According to PBEsol at r2SCAN's lattice, La incorporated on the Hf sublattice neighboring the H interstitial in ZrHfO4 (Pc) (polar orthorhombic phase, alternating Hf and Zr (001) layers, charge state -2, C1 symmetry) has a hydrogen–zirconium bond distance in the defect center of 2.026 Å.